When a free-standing (001) slab of antipolar orthorhombic (Pbca) ZrO$_2$ with 6 cation layers (indexing cell 10.1 × 5.3 × 5.1 Å, biaxial strain: -3%, adsorbates: none) is calculated with one-shot HSE06 on r2SCAN+rVV10 orbitals and geometries (remark: not checked against measurements; the k-mesh can miss a band edge), the electron affinity (from the bulk band edge, mean of both faces) is 2.39 eV.
We ran r2SCAN+rVV10 on a slab model of the orthorhombic Pca21 HfO$_2$ (010) surface (free-standing, 6 cation layers) (polar axis ∥ c, biaxial strain ε = +3%, uncapped) (remark: not checked against measurements; it may have no barrier to the lower form; only metastable; the k-mesh can miss a band edge) and found that its electron affinity (from the bulk band edge, mean of both faces) is 3.22 eV.